First-principles data

PBEsol run on B transport along the coincidence interface of Cu(111) with β-Si3N4(0001), near-coincidence 9:1 cell, rotated through 0°, Si3N4 layer under -0.3% and -0.3% in-plane strain (remark: the same calculation in r2SCAN missed its lab check; an idealized interface; a path might leave an antisite behind) finished: migration barrier of the interstitial B (along [-101]) = 1.16 eV, migration barrier of the interstitial B (along [1-21]) = 1.16 eV
PBEsol run on B diffusion in fcc Ir (bulk) (remark: the same calculation in r2SCAN missed its lab check) finished: migration barrier of the interstitial B = 2.50 eV
RPBE run on diffusive transport of boron along the Cu(111)/TiN(111) coincidence interface (TiN terminated by N), near-coincidence 4:3 cell, rotated through 30°, TiN layer under -2.4% and -2.4% in-plane strain (remark: the same calculation in r2SCAN missed its lab check; an idealized interface) finished: migration barrier of the interstitial B (along [-101]) = 0.82 eV, migration barrier of the interstitial B (along [1-21]) = 0.82 eV